{"compound": "hexagonal Ba4OBr6", "space_group": "P6_3mc, no. 186", "system": "uniaxial strain ε = -2.25% along [0001]", "method": "PBE", "average lateral strain [%]": 0.636}
{"compound": "trigonal calcium aluminum germanide (CaAl2Ge2)", "space_group": "P-3m1, no. 164", "system": "uniaxial strain ε = +0.8% along [0001]", "method": "PBE", "average lateral strain [%]": -0.139}
{"compound": "tetragonal intermetallic CoCuAl2", "space_group": "P4/mmm, no. 123", "system": "uniaxial strain ε = +1.5% along [001]", "method": "PBE", "average lateral strain [%]": -0.573}
{"compound": "trigonal iron cobalt silicide (FeCo2Si6)", "space_group": "P-3m1, no. 164", "system": "uniaxial strain ε = +1% along [0001]", "method": "PBEsol", "average lateral strain [%]": -0.338}
{"compound": "rhombohedral bismuth ruthenium iron oxide (Bi2RuFeO6)", "space_group": "R3, no. 146", "system": "uniaxial strain ε = -3% along [0001]", "method": "PBE", "average lateral strain [%]": 0.670}
{"compound": "rhombohedral scandium indium aluminum nitride (Sc2In3Al2N7)", "space_group": "R3m, no. 160", "system": "uniaxial strain ε = +0.5% along [0001]", "method": "r²SCAN", "average lateral strain [%]": -0.089}
{"compound": "t-zirconium oxide", "system": "uniaxial strain ε = +2% along [110]", "method": "PBEsol", "average lateral strain [%]": -0.370}
{"compound": "Pt3Cd3Ga2", "space_group": "Pmm2", "system": "+1.6% uniaxial strain along [001]", "method": "PBE", "average lateral strain [%]": -0.509}
{"compound": "rhombohedral InSbTe3", "space_group": "R3m, no. 160", "system": "uniaxial strain ε = +2% along [11-20]", "method": "PBE+D3(BJ)", "average lateral strain [%]": -0.720}
{"compound": "hexagonal tantalum aluminum carbide (Ta2Al3C4)", "space_group": "P6_3/mmc, no. 194", "system": "uniaxial strain ε = -1% along [1-100]", "method": "r²SCAN", "average lateral strain [%]": 0.276}
{"compound": "rhombohedral ordered AlP0.5As0.5", "space_group": "R3m, no. 160", "system": "uniaxial strain ε = -0.5% along [1-100]", "method": "PBEsol", "average lateral strain [%]": 0.131}
{"compound": "rhombohedral indium gallium aluminum antimonide (InGa2AlSb4)", "space_group": "R3m, no. 160", "system": "uniaxial strain ε = -3% along [0001]", "method": "r²SCAN", "average lateral strain [%]": 0.666}
{"compound": "tetragonal NaSr2SiI", "space_group": "P4mm, no. 99", "system": "uniaxial strain ε = +1% along [001]", "method": "PBEsol", "average lateral strain [%]": -0.038}
{"compound": "hexagonal intermetallic CoPd", "space_group": "P-6m2, no. 187", "system": "uniaxial strain ε = +1.5% along [0001]", "method": "PBEsol", "average lateral strain [%]": -0.380}
{"compound": "trigonal ordered Sn0.5Si0.5C", "space_group": "P3m1, no. 156", "system": "uniaxial strain ε = -3% along [1-100]", "method": "PBEsol", "average lateral strain [%]": 0.603}
{"compound": "tetragonal barium strontium hafnium oxide (BaSrHf2O6)", "space_group": "P4/mmm, no. 123", "system": "uniaxial strain ε = -1.2% along [001]", "method": "PBEsol", "average lateral strain [%]": 0.223}
{"compound": "cubic molybdenum indium selenide (Mo4InSe8)", "space_group": "F-43m, no. 216", "system": "uniaxial strain ε = +3% along [110]", "method": "PBEsol", "remark": "doubtful: the cells may differ in a second way, such as a distortion that only some of them made, so their differences needn't come from the stated change", "average lateral strain [%]": -0.966}
{"compound": "hexagonal hafnium manganese germanide (HfMnGe)", "space_group": "P-62m, no. 189", "system": "uniaxial strain ε = +1.5% along [0001]", "method": "PBEsol", "average lateral strain [%]": -0.645}
{"compound": "hexagonal Na3Sb", "space_group": "P63/mmc", "system": "+2% uniaxial strain along [1-100]", "method": "PBEsol", "average lateral strain [%]": -0.404}
{"compound": "tetragonal intermetallic CoFeNi2", "space_group": "P4mm, no. 99", "system": "uniaxial strain ε = +1% along [001]", "method": "PBE", "average lateral strain [%]": -0.337}
{"compound": "tetragonal dihafnium nitride", "space_group": "P4_2/mnm, no. 136", "system": "uniaxial strain ε = +1% along [001]", "method": "PBE", "average lateral strain [%]": -0.218}
{"compound": "tetragonal tantalum molybdenum nitride (Ta3Mo3N4)", "space_group": "P4mm, no. 99", "system": "uniaxial strain ε = +0.5% along [110]", "method": "PBE", "average lateral strain [%]": -0.111}
{"compound": "tetragonal lanthanum titanium aluminum oxide (La3TiAl2O9)", "space_group": "P4/mmm, no. 123", "system": "uniaxial strain ε = -1% along [110]", "method": "PBE", "average lateral strain [%]": 0.273}
{"compound": "tetradymite-type Sb2SeTe2", "system": "uniaxial strain ε = +2.25% along [11-20]", "method": "PBE+D3(BJ)", "average lateral strain [%]": -0.746}